Calculated properties

PBE predicts that tantalum-site molybdenum in HfTaV4 (space group F-43m, #216) (1 of 4 replaced) (remark: doubtful) has an average DOS within approximately ±0.4 eV of the Fermi level of 1.388 states/eV per atom. PBEsol predicts that ordered Sn0.75Si0.25 (space group P3m1, #156) has an average DOS within approximately ±0.4 eV of the Fermi level of 0.151 states/eV per atom.